Computed values

Formula, Symmetry, Theory, Remark, Magnetization M [μB per atom]
CaGa2Al2, I4/mmm, r2SCAN, -, 0.00
FeNi12Ge3, P4/mmm, r2SCAN, the magnetic order is undecided, 0.41
Sc3TlN, Pm-3m, r2SCAN+rVV10, -, 0.00
Bi3InTa4O16, P2, r2SCAN+rVV10, -, 0.00
Ag3Zn4F12, Im-3, r2SCAN+rVV10, the magnetic order is undecided, 0.05
La5As4Se, Immm, r2SCAN+rVV10, -, 0.00
AgVTeO6, P-31c, r2SCAN+U, -, 0.00
Ba2Ca2Al15, R-3m, PBEsol, -, 0.00
Au2SnF8, P-1, r2SCAN+rVV10, -, 0.00
Ca24Ru5MoO36, P-3, r2SCAN, the magnetic order is undecided, 0.00
Ca5MgO6, C2/m, r2SCAN+rVV10, -, 0.00
Ca3CePt4, Pm, r2SCAN, -, 0.00
Pd2Sn3, P63/mmc, r2SCAN, -, 0.00
YMgCo2Ni2, Imm2, r2SCAN, -, 0.57
Hf2MnAl3, R-3m, r2SCAN, -, 0.00
Cd4Te6O13Cl6, P-1, r2SCAN+rVV10, -, 0.00
Hf6C5N, C2/m, r2SCAN, -, 0.00
La16Pd31B32C16Sb, I-42m, r2SCAN, -, 0.00
half-Heusler LiZnP, -, HSE06, -, 0.00
Li5ReN4, Pmmn, r2SCAN+rVV10, -, 0.00
Hf2In3C4, P6_3/mmc, r2SCAN, -, 0.00
Ca15Bi32ZnO64, C2/m, r2SCAN, -, 0.00
Dy5BS4, I4/m, r2SCAN, 4f moments left out, 0.00
BiIn24Al7N32, P1, HSEsol, -, 0.00
Ti5Si2C3 MAX phase, -, PBEsol, -, 0.00
Ba3CuAg, C2/m, r2SCAN+rVV10, -, 0.00
Ag2InBSe4, I-4, HSE06, -, 0.00
KHg(OCN)3, Pnma, r2SCAN+rVV10, -, 0.00
TiSeS, P21/m, r2SCAN+D4, -, 0.00
Ti5Si, R32, LDA, -, 0.00
Pt2GeBi3, Pm, r2SCAN, -, 0.00
black dioptase (CuSiO3), R-3, r2SCAN, -, 0.00